Formula	Case	Functional	Remark	Result
amorphous InGaZnO4 of low density (5.24 g/cm³)	O atom (bonded to 2 In and 2 Ga at 1.91 to 2.42 Å), defect-free, quenched sample 5	LAK on r2SCAN geometries	such values missed their lab check; a learned potential made the glass	¹⁷O quadrupole coupling C_Q (eQV_zz/h) 3.30 MHz
amorphous In-Ga-Zn oxide (In:Ga:Zn = 1:3:6)	O atom (bonded to 3 Ga; 2.92 Å from the defect) at an O vacancy holding one H (charge +1; as H on metal; the missing O was bonded to 1 Ga and 3 Zn; nearest metals Ga at 1.7 Å, Zn at 2.1 Å, Zn at 2.4 Å, Zn at 2.8 Å and Zn at 3.3 Å)	HSE06 on r2SCAN geometries	such values missed their lab check; a learned potential made the glass	¹⁷O quadrupole coupling C_Q (eQV_zz/h) 5.78 MHz
indium gallium oxide (amorphous, 2 In per 1 Ga)	O atom (bonded to 3 In; 2.98 Å from the defect) at interstitial H (charge -1; as H on metal; nearest metals Ga at 1.8 Å, In at 1.8 Å, In at 2.9 Å, Ga at 3.0 Å and Ga at 3.3 Å)	LAK on r2SCAN geometries	such values missed their lab check; a learned potential made the glass; usually not the lowest form at this charge; the sign means little, as η is near 1	¹⁷O quadrupole coupling C_Q (eQV_zz/h) -2.46 MHz
a-InGaZnO (In:Ga:Zn = 1:1:4)	O atom (bonded to 1 Ga and 2 Zn; 2.07 Å from the defect) at interstitial H (charge +1; as a hydroxyl; nearest metals Zn at 2.5 Å, Zn at 2.5 Å, In at 2.6 Å, Zn at 2.7 Å and In at 2.7 Å)	DFT-r2SCAN	such values missed their lab check; a learned potential made the glass; includes a lasting rearrangement of the glass	¹⁷O quadrupole coupling C_Q (eQV_zz/h) 3.85 MHz; electric field gradient asymmetry parameter 0.64
a-InGaZnO (In:Ga:Zn = 1:3:2)	O atom (bonded to 3 In and 1 Ga; 3.64 Å from the defect) at interstitial H (charge +1; as a hydroxyl; nearest metals Zn at 2.5 Å, In at 2.7 Å, Zn at 2.8 Å, Ga at 3.0 Å and Zn at 3.0 Å)	DFT-r2SCAN	such values missed their lab check; a learned potential made the glass; the sign means little, as η is near 1	¹⁷O quadrupole coupling C_Q (eQV_zz/h) -2.62 MHz; electric field gradient asymmetry parameter 0.92
amorphous In-Ga-Zn oxide (In:Ga:Zn = 3:1:2)	O atom (bonded to 3 In; 3.24 Å from the defect) at an O vacancy holding one H (charge +1; as H on metal; the missing O was bonded to 2 In and 2 Zn; nearest metals Zn at 1.9 Å, In at 2.1 Å, In at 2.9 Å, Zn at 3.1 Å and Ga at 3.1 Å)	DFT-r2SCAN	such values missed their lab check; a learned potential made the glass	¹⁷O quadrupole coupling C_Q (eQV_zz/h) 4.34 MHz; electric field gradient asymmetry parameter 0.54
amorphous In-Ga-Zn oxide (In:Ga:Zn = 10:1:1)	O atom (bonded to 4 In; 3.84 Å from the defect) at an O vacancy (charge +2; the missing O was bonded to 2 In and 1 Zn; nearest metals In at 2.1 Å, Zn at 2.2 Å, In at 2.6 Å, In at 3.3 Å and In at 3.4 Å)	HSE06 on r2SCAN geometries	such values missed their lab check; a learned potential made the glass	¹⁷O quadrupole coupling C_Q (eQV_zz/h) 2.22 MHz
indium gallium oxide (amorphous, 3 In per 1 Ga)	O atom (bonded to 4 In; 3.15 Å from the defect) at an O vacancy (charge +2; the missing O was bonded to 4 In and 1 Ga; nearest metals Ga at 2.2 Å, In at 2.2 Å, In at 2.4 Å, In at 2.5 Å and In at 2.6 Å)	HSE06 on r2SCAN geometries	such values missed their lab check; a learned potential made the glass; includes a lasting rearrangement of the glass	¹⁷O quadrupole coupling C_Q (eQV_zz/h) 2.10 MHz
indium gallium oxide (amorphous, 1 In per 5 Ga)	O atom (bonded to 3 Ga; 3.28 Å from the defect) at interstitial H (charge -1; as a hydroxyl; nearest metals Ga at 2.6 Å, Ga at 2.6 Å, Ga at 2.7 Å, Ga at 2.8 Å and Ga at 2.8 Å)	LAK on r2SCAN geometries	such values missed their lab check; a learned potential made the glass; metals trap two of the electrons, and in HSE06 such forms are almost never as stable as charge +1; includes a lasting rearrangement of the glass	¹⁷O quadrupole coupling C_Q (eQV_zz/h) 4.08 MHz
a-InGaZnO (In:Ga:Zn = 2:1:2)	O atom (bonded to 2 In and 2 Zn; 3.01 Å from the defect) at an O vacancy holding one H (charge -1; as H on metal; the missing O was bonded to 1 In, 1 Ga and 1 Zn; nearest metals Ga at 1.8 Å, Zn at 2.0 Å, In at 2.5 Å, Zn at 3.0 Å and Zn at 3.3 Å)	DFT-r2SCAN	such values missed their lab check; a learned potential made the glass; it may ionize in a larger cell; metals trap two of the electrons, and in HSE06 such forms are almost never as stable as charge +1; includes a lasting rearrangement of the glass; the sign means little, as η is near 1	¹⁷O quadrupole coupling C_Q (eQV_zz/h) 1.53 MHz; electric field gradient asymmetry parameter 0.93
amorphous In-Ga-Zn oxide (In:Ga:Zn = 4:2:3)	O atom (bonded to 2 In and 2 Ga; 3.05 Å from the defect) at an O vacancy holding two H (charge +2; as one H on metal and a hydroxyl; the missing O was bonded to 3 In and 1 Zn; nearest metals In at 2.0 Å, Zn at 2.1 Å, In at 2.3 Å, In at 2.7 Å and Ga at 3.1 Å)	DFT-r2SCAN	such values missed their lab check; a learned potential made the glass	¹⁷O quadrupole coupling C_Q (eQV_zz/h) -2.00 MHz; electric field gradient asymmetry parameter 0.65
amorphous In-Ga-Zn oxide (In:Ga:Zn = 1:1:2)	O atom (bonded to 1 In and 2 Zn at 1.90 to 2.14 Å), defect-free, quenched sample 5	LAK on r2SCAN geometries	such values missed their lab check; a learned potential made the glass	¹⁷O quadrupole coupling C_Q (eQV_zz/h) 3.44 MHz
a-InGaZnO (In:Ga:Zn = 2:1:1)	O atom (bonded to 1 In, 1 Ga and 1 Zn; 3.97 Å from the defect) at interstitial H (charge +1; as a hydroxyl; nearest metals Zn at 2.2 Å, Ga at 2.4 Å, Zn at 2.4 Å, In at 2.6 Å and In at 2.8 Å)	LAK on r2SCAN geometries	such values missed their lab check; a learned potential made the glass	¹⁷O quadrupole coupling C_Q (eQV_zz/h) 4.16 MHz
indium zinc oxide (amorphous, 1 In per 3 Zn)	O atom (bonded to 4 Zn; 2.69 Å from the defect) at interstitial H (charge -1; as H on metal; nearest metals Zn at 1.7 Å, Zn at 1.7 Å, Zn at 2.6 Å, In at 3.0 Å and Zn at 3.1 Å)	DFT-r2SCAN	such values missed their lab check; a learned potential made the glass; usually not the lowest form at this charge; includes a lasting rearrangement of the glass; the sign means little, as η is near 1	¹⁷O quadrupole coupling C_Q (eQV_zz/h) -2.14 MHz; electric field gradient asymmetry parameter 0.98
a-InGaZnO (In:Ga:Zn = 2:2:1)	O atom (bonded to 1 In, 1 Ga and 1 Zn; 2.71 Å from the defect) at interstitial H (charge -1; as H on metal; nearest metals Ga at 1.6 Å, In at 2.5 Å, Zn at 3.3 Å, Zn at 3.3 Å and In at 3.3 Å)	HSE06 on r2SCAN geometries	such values missed their lab check; a learned potential made the glass; usually not the lowest form at this charge	¹⁷O quadrupole coupling C_Q (eQV_zz/h) 5.32 MHz
amorphous In-Ga-Zn oxide (In:Ga:Zn = 5:1:6)	O atom (bonded to 2 In and 2 Zn; to 2 In and 1 Zn without the defect; 3.43 Å from the defect) at interstitial H (charge -1; as a hydroxyl; nearest metals Zn at 2.1 Å, In at 2.4 Å, Zn at 2.5 Å, Zn at 2.6 Å and Zn at 2.9 Å)	LAK on r2SCAN geometries	such values missed their lab check; a learned potential made the glass; the structure isn't a minimum in HSE06; it may ionize in a larger cell; metals trap two of the electrons, and in HSE06 such forms are almost never as stable as charge +1; includes a lasting rearrangement of the glass	¹⁷O quadrupole coupling C_Q (eQV_zz/h) -1.73 MHz
gallium zinc oxide (amorphous, 5 Ga per 1 Zn)	O atom (bonded to 3 Ga; 3.84 Å from the defect) at an O vacancy (charge 0; the missing O was bonded to 2 Ga and 2 Zn; nearest metals Ga at 1.5 Å, Ga at 1.7 Å, Zn at 2.5 Å, Zn at 2.6 Å and Ga at 3.3 Å)	HSE06 on r2SCAN geometries	such values missed their lab check; a learned potential made the glass	¹⁷O quadrupole coupling C_Q (eQV_zz/h) -5.83 MHz
indium zinc oxide (amorphous, 1 In per 1 Zn)	O atom (bonded to 3 In and 1 Zn; 3.00 Å from the defect) at an O vacancy holding two H (charge 0; as two H on metals; the missing O was bonded to 3 In and 1 Zn; nearest metals Zn at 1.9 Å, In at 2.1 Å, In at 2.2 Å, In at 2.7 Å and Zn at 3.2 Å)	HSE06 on r2SCAN geometries	such values missed their lab check; a learned potential made the glass	¹⁷O quadrupole coupling C_Q (eQV_zz/h) -2.82 MHz